Computed values

Task: estimate the HSE06 on r2SCAN+rVV10 geometries result for polar orthorhombic (Pca21) Hf0.5Zr0.5O2 with Si on 6.25% of the cation sites (clamped to the polar phase's (001) plane at -1% biaxial strain, in its own lowest orientation, one quasi-random Hf15Zr15Si2O64 cell) (remark: not checked against measurements; the monoclinic phase is strongly distorted).
Answer: ΔE relative to the m-phase film 52.6 meV per formula unit

Task: estimate the HSE06 on r2SCAN+rVV10 geometries result for Pca2₁ Hf<sub>0.5</sub>Zr<sub>0.5</sub>O<sub>2</sub> with 6.25% Al on cation sites, compensated by vacancies on 1.56% of O sites (film constrained in plane to the (001) net of the polar phase, biaxially strained by +3%, own lowest-energy orientation, alloy modeled by one Hf<sub>15</sub>Zr<sub>15</sub>Al<sub>2</sub>O<sub>63</sub> SQS) (remark: not checked against measurements).
Answer: ΔE relative to the m-phase film 89.8 meV per formula unit